Computed values

1. ordered Mg₀.₅Zn₀.₅GeO₃ (R3), ε_[0001] = -0.8%, uniaxial: PBEsol energy relative to the unstrained structure 0.581 meV atom⁻¹, longitudinal stress in uniaxial tension (+) or compression (−) -2.015 GPa
2. Mn₂Co₃Pt₃ (P4̄m2): PBE density of states within about 0.2 eV of the Fermi energy 1.363 states/eV per atom, spin polarisation near the Fermi level -7.60 %, largest local magnetic moment (spin contribution) 3.394 μ_B